Formula; Functional; Remark; log10 of an upper bound on the high-pressure rate constant in s⁻¹ at 200 °C; log10 of an upper bound on the high-pressure rate constant in s⁻¹ at 300 °C; log10 of an upper bound on the high-pressure rate constant in s⁻¹ at 400 °C
gas-phase reaction BiH2(OH) → BiH2 + OH; a collision-limit estimate on ωB97M-V//PBE0-D3(BJ); not checked against measurements; -13.2; -7.9; -4.2
gas-phase reaction GaH3(NHMe2) → GaH3 + HNMe2; a collision-limit estimate on PBE0-D3(BJ); not checked against measurements; 5.9; 7.9; 9.2
gas-phase reaction Ti(MeCp)(NEt2)3 → Ti(MeCp)(NEt2)2 + NEt2; a collision-limit estimate on PBE0-D3(BJ); not checked against measurements; -5.0; -0.4; 2.8
gas-phase reaction ZrCl(OiPr)3 → Zr(OiPr)3 + Cl; a collision-limit estimate on r2SCAN-D4//PBE0-D3(BJ); not checked against measurements; -37.7; -28.0; -21.1